DFT results

Task: estimate the HSE06 on r²SCAN geometries result for an In atom (bonded to 4 O; 3.94 Å from the defect) at an O vacancy holding two H (charge 0; as two H on metals; the missing O was bonded to 2 Ga and 2 Zn; nearest metals Ga at 1.8 Å, Zn at 2.1 Å, Ga at 2.7 Å, Zn at 2.7 Å and Zn at 3.6 Å) in amorphous InGaZnO4 of low density (5.24 g/cm³) (remark: such values missed their lab check, which had only other elements; a learned potential made the glass; includes a lasting rearrangement of the glass; the sign means little, as η is near 1).
Answer: quadrupole coupling constant C_Q of ¹¹⁵In -402 MHz